Simulation summary

According to GGA-PBEsol, Li8SeO3 (Pm-3m, cubic) has a static dielectric constant κ of 11.8. At the r2SCAN meta-GGA level, ZrTi2N3 (I4/mmm, tetragonal) shows an average DOS within approximately ±0.2 eV of the Fermi level of 0.369 states/eV per atom, a polarization-averaged intraband plasma energy of 6.591 eV, an ab-plane unscreened plasma frequency of 7.578 eV, a Drude plasma frequency for light polarized along c of 3.936 eV, a ρ0λ averaged over transport directions of 7.894 10⁻¹⁶ Ω m² and an in-plane ρλ product of 6.189 10⁻¹⁶ Ω m². In the lab, CdSe (P63mc) shows a bulk modulus of 55 GPa. According to PET-OMAD-S (machine-learned potential), zinc-blende CdSe (F-43m, cubic) has a bulk modulus B0 of 51 GPa. At the DFT-LDA level, ordered Cd0.5Zn0.5S (P-4m2, tetragonal) shows a conduction-band effective mass of 0.13 m_e. According to GGA-PBEsol, PtSnO2 (R-3m, rhombohedral) (remark: without LO-TO splitting) has a highest optical phonon frequency at Γ of 490 1/cm. At the r2SCAN meta-GGA level, vacancy-ordered double perovskite Cs2SnCl6 (biaxially strained by -1% in the (001) plane) shows a ρ_calc of 3.506 g/cm^3, a ⟨dNN⟩ of 2.722 Å, a smallest first-neighbour distance of cesium of 3.665 Å, a maximum distance from Cs to its first-shell neighbors of 3.699 Å and a strain component in the direction normal to (001) of 0.946 %. As measured, Au (Fm-3m) at ambient pressure has a longitudinal speed of sound of 3.104 km/s, a transverse speed of sound of 1.2 km/s (approximate) and a Debye temperature of 175 K (from electrical resistivity). At the PET-OMAD-S (machine-learned potential) level, face-centered cubic Au (at p = 4.5 GPa) shows an aggregate compressional wave velocity VP of 3.311 km s⁻¹, a transverse acoustic velocity vT in polycrystalline form of 1.074 km s⁻¹ and a Debye temperature ΘD from the average sound velocity of 143.0 K. At the r2SCAN meta-GGA level, HfRuTi2N4 (P4mm, tetragonal) shows an E_f of -1.32 eV atom⁻¹.